Q: What does DFT (PBE) give for the manganese iron telluride MnFeTe2 (P-3m1) (remark: doubtful)?
A: The density of states within about 0.2 eV of the Fermi energy is 0.494 states/eV per atom and the spin polarisation near the Fermi level is 31.49 %.